Calculated properties

Formula & Symmetry & Case & Theory & Result \\
\hline
iron dioxide & P4_2/mnm & - & r2SCANh & calculated Eg 2.15 eV \\
Mn4B6PoO12 & I-43m & - & r2SCAN+U & ΔEf -2.31 eV per atom \\
WFe3 & Cmcm & - & r2SCAN meta-GGA & bulk modulus B 199 GPa \\
Sb2B3N3Te3 & P321 & - & r2SCAN meta-GGA & crystal density 4.83 g cm⁻³; formation energy with respect to competing phases 5 meV atom⁻¹; energy of cohesion 4.88 eV per atom \\
BeBrF & Pbcm & - & rev-vdW-DF2 & ΔEf -2.10 eV per atom \\
HfMn2C2 & P6_3/mmc & - & r2SCAN meta-GGA & net magnetization 0.87 μB/atom \\
Fe2CoPt & P4/mmm & - & r2SCAN meta-GGA & shear modulus 96 GPa; elastic modulus (E) 250 GPa \\
BaLaYHfO6 & P2_1 & - & derived from the RPA on formation and cohesion (on r2SCAN's orbitals) & random-phase approximation (RPA) formation energy E_f normalized per O atom -6.16 eV \\
cadmium polonide & Pnnm & start: HSE06 & G₀W₀@HSE06 with spin-orbit coupling & G0W0 class margin 0.08 eV; E_inv (G0W0, negative for inverted bands) -0.08 eV \\
FeCr3Te6 & P-31c & - & r2SCAN meta-GGA & largest site-resolved magnetic moment 3.25 Bohr magnetons; magnetisation μ0M 0.57 T; abs((N_↑ − N_↓)/(N_↑ + N_↓)) at EF 29 %; min(E_non-FM) − EFM 13 meV per magnetic atom \\
Ga2MoO6 & Pbcn & - & r2SCAN meta-GGA & atomic volume 10.2 Å^3/atom \\
Sc3GaO4 & R-3 & - & r2SCAN meta-GGA & ΔEf -3.21 eV per atom \\